Calculated properties

According to GGA-PBEsol, intermetallic Pt$_{8}$Ag (I4/mmm) has a volume of 15.1 Å^3/atom. According to r²SCAN, the cesium rubidium mercury antimonide Cs$_{2}$Rb$_{2}$HgSb$_{2}$ (R$\bar{3}$m) has a volume of 53.0 Å^3/atom.